Calculated properties

* amorphous In-Ga oxide (In:Ga = 1:1), O atom (bonded to 1 In and 2 Ga; 2.79 Å from the defect) at interstitial H (charge -1; as H on metal; nearest metals Ga at 1.5 Å, Ga at 2.6 Å, Ga at 2.9 Å, In at 2.9 Å and Ga at 3.0 Å): HSE06 on r2SCAN geometries (remark: such values missed their lab check; a learned potential made the glass; usually not the lowest form at this charge; includes a lasting rearrangement of the glass) ¹⁷O quadrupolar coupling constant C_Q 5.96 MHz